NEVPT2 predicts that magnesium iodate (P2_1) has an energy of Ni²⁺'s ³T2 band of 1.032 eV, an energy of Ni²⁺'s ³T1(F) band of 1.76 eV and an energy of Ni²⁺'s ³T1(P) band of 3.36 eV.
NEVPT2 predicts that HgMgO2 (R-3m) has an energy of Ni²⁺'s ³T2 band of 1.068 eV, an energy of Ni²⁺'s ³T1(F) band of 1.80 eV and an energy of Ni²⁺'s ³T1(P) band of 3.40 eV.
NEVPT2 gives Mg4V2O9 (P-3c1) an energy of Ni²⁺'s ³T2 band of 1.099 eV, an energy of Ni²⁺'s ³T1(F) band of 1.85 eV and an energy of Ni²⁺'s ³T1(P) band of 3.43 eV.
NEVPT2 predicts that magnesium chromate (Cmcm) has an energy of Ni²⁺'s ³T2 band of 1.07 eV, an energy of Ni²⁺'s ³T1(F) band of 1.83 eV and an energy of Ni²⁺'s ³T1(P) band of 3.44 eV.
NEVPT2 gives La4O9Zn3 (Pnma) an energy of Ni²⁺'s ³T2 band of 1.268 eV, an energy of Ni²⁺'s ³T1(F) band of 2.20 eV and an energy of Ni²⁺'s ³T1(P) band of 3.78 eV.
NEVPT2 predicts that F7K3Mg2 (I4/mmm) (ion: Ni2+, site: Mg) has an energy of Ni²⁺'s ³T2 band of 0.98 eV, an energy of Ni²⁺'s ³T1(F) band of 1.68 eV and an energy of Ni²⁺'s ³T1(P) band of 3.32 eV.
NEVPT2 predicts that β-MgMoO4 (C2/m) has an energy of Ni²⁺'s ³T2 band of 0.972 eV, an energy of Ni²⁺'s ³T1(F) band of 1.65 eV and an energy of Ni²⁺'s ³T1(P) band of 3.28 eV.
NEVPT2 predicts that clinopyroxene magnesium metagermanate (C2/c) has an energy of Ni²⁺'s ³T2 band of 1.045 eV, an energy of Ni²⁺'s ³T1(F) band of 1.77 eV and an energy of Ni²⁺'s ³T1(P) band of 3.37 eV.
NEVPT2 predicts that BaLa2MgO5 (Immm) has an energy of Ni²⁺'s ³T2 band of 0.975 eV, an energy of Ni²⁺'s ³T1(F) band of 1.88 eV and an energy of Ni²⁺'s ³T1(P) band of 3.47 eV.
NEVPT2 gives CaO4Zn3 (Pm-3m) an energy of Ni²⁺'s ³T2 band of 0.931 eV, an energy of Ni²⁺'s ³T1(F) band of 1.61 eV and an energy of Ni²⁺'s ³T1(P) band of 3.21 eV.
NEVPT2 gives wolframite-type magnesium tungstate an energy of Ni²⁺'s ³T2 band of 0.923 eV, an energy of Ni²⁺'s ³T1(F) band of 1.61 eV and an energy of Ni²⁺'s ³T1(P) band of 3.25 eV.